Zn2SSe [P-4m2], +1.5% biaxial strain in the (001) plane
functional: PBEsol
mean electron mass: 0.11 m_e

Ag4FCl3 [P4/mmm], ε_biax = +1% in the (110) plane, all other strains zero
functional: PBE+D3(BJ)
mean electron mass: 0.29 m_e

Sc2Zn2S5 [P-3m1]
functional: PBEsol
mean electron mass: 0.38 m_e

GaIn3Se2S2 [P3m1], ε_biax = -3% in the (0001) plane, all other strains zero
functional: PBEsol+D3(BJ)
mean electron mass: 0.12 m_e

VAlSe4 [I-4]
functional: PBE
remark: doubtful: the gap is so narrow that the bands may be inverted
mean electron mass: 0.75 m_e

Ga6ZnSiN8 [P-42m], strained +2.4% in shear between [110] and [001]
functional: AM05
mean electron mass: 0.19 m_e

AlGa5In2N8 [Cm], +4.5% isotropic strain within the (100) plane
functional: PBE
mean electron mass: 0.09 m_e

Al3GaMg2O8 [Cm], +2.4% [010] uniaxial strain
functional: PBEsol
mean electron mass: 0.33 m_e

SnAl2MgO6 [R32], 4 GPa
functional: PBEsol
mean electron mass: 0.32 m_e

CdZn2Sc2O6 [R3m]
functional: PBEsol
mean electron mass: 0.35 m_e

ordered Hf0.5Zr0.5O2 [Pc], -1.6% isotropic strain within the (001) plane
functional: SCAN
remark: doubtful
mean electron mass: 1.69 m_e

GeC3O8 [C2], +3% [100] uniaxial strain
functional: r2SCAN
mean electron mass: 0.86 m_e

AlF3 [Pm-3m], +2% biaxial strain in the (001) plane
functional: WC
mean electron mass: 0.58 m_e

InGaCu2O4 [P-3m1]
functional: vdW-DF-cx
mean electron mass: 0.42 m_e

BiRbO2 [R-3m]
functional: PBEsol
mean electron mass: 0.33 m_e

Si2GeO6 [C222]
functional: PBE+D2
mean electron mass: 0.54 m_e

AlIn3P3As [P3m1], +1.5% [0001] uniaxial strain
functional: GLLB-SC
mean electron mass: 0.09 m_e

Be2KBO3Cl2 [R32]
functional: LDA
mean electron mass: 0.48 m_e

Cd3HgZn2Se6 [Cm]
functional: PBE
remark: doubtful: the gap is so narrow that the bands may be inverted
mean electron mass: 0.04 m_e

BN (boron nitride) [F-43m]
functional: PBEsol
mean electron mass: 0.38 m_e

GaSr6N5 [P6_3/mcm], +1% isotropic strain within the (0001) plane
functional: PBEsol
remark: doubtful: the gap is so narrow that the bands may be inverted
mean electron mass: 0.29 m_e

VLi4CO6 [C2]
functional: r²SCAN+rVV10
remark: doubtful
mean electron mass: 9.20 m_e

GaY2N3 [P3m1]
functional: LAK
mean electron mass: 0.32 m_e

cubic SZO [Pm-3m]
functional: revTPSS
mean electron mass: 0.50 m_e